DFT results

1. ordered Hf₀.₅Zr₀.₅O₂ (I-4m2): DD-r2SCANH with spin-orbit coupling excess of the least direct gap over the band gap by DD-r2SCANH 0.23 eV
2. InTbF₄ (P3m1): DD-r2SCANH (remark: 4f levels left out) excess of the least direct gap over the band gap by DD-r2SCANH 0.29 eV
3. AlCaAsO₄ (Ccc2): DD-r2SCANH with spin-orbit coupling excess of the least direct gap over the band gap by DD-r2SCANH 0.00 eV
4. TiLaSbO₆ (P312): DD-r2SCANH with spin-orbit coupling excess of the least direct gap over the band gap by DD-r2SCANH 0.14 eV
5. wurtzite lithium fluoride: DD-r2SCANH excess of the least direct gap over the band gap by DD-r2SCANH 0.00 eV
6. ReSmCs₂N₄ (P2₁/m): DD-r2SCANH (remark: 4f levels left out) excess of the least direct gap over the band gap by DD-r2SCANH 0.14 eV
7. AlAg₂BSe₄ (I-4): DD-r2SCANH with spin-orbit coupling excess of the least direct gap over the band gap by DD-r2SCANH 0.01 eV
8. InSiSe3 (P-31m): DD-r2SCANH with spin-orbit coupling excess of the least direct gap over the band gap by DD-r2SCANH 0.38 eV